| Compound | Space group | Method | Result |
|---|---|---|---|
| Ir6ZrSc5 | Immm, no. 71 | r²SCAN | interband ε2 (3 eV) 8.1; interband ε2 (5 eV) 18 |
| SnRh2La | Pmmn, no. 59 | r²SCAN | interband ε2 (0.5 eV) 35; interband ε2 (0.75 eV) 40; interband ε2 (1 eV) 43; interband ε2 (1.25 eV) 33; interband ε2 (1.5 eV) 24; interband ε2 (2 eV) 18 |
| Rb4NaZn3F12 | Im-3m | r²SCAN | interband ε2 (3 eV) 0.83; interband ε2 (5 eV) 0.00 |
| Fe2Ca2O7 | Fd-3m, no. 227 | r²SCAN+U | interband ε2 (0.5 eV) 22; interband ε2 (0.75 eV) 6.3; interband ε2 (1 eV) 17; interband ε2 (1.25 eV) 12; interband ε2 (1.5 eV) 14; interband ε2 (2 eV) 13 |
| HfNbBi | C2/m | r²SCAN | interband ε2 (3 eV) 17; interband ε2 (5 eV) 12 |
| Ge5Te6 | C2/m, no. 12 | r²SCAN+rVV10 | interband ε2 (0.5 eV) 72; interband ε2 (0.75 eV) 21; interband ε2 (1 eV) 17; interband ε2 (1.25 eV) 53; interband ε2 (1.5 eV) 47; interband ε2 (2 eV) 35 |
| PdNi3O | Pm-3m, no. 221 | r²SCAN | interband ε2 (3 eV) 14; interband ε2 (5 eV) 4.8 |
| PdEuP | P63/mmc, no. 194 | r²SCAN | interband ε2 (3 eV) 5.1; interband ε2 (5 eV) 6.6 |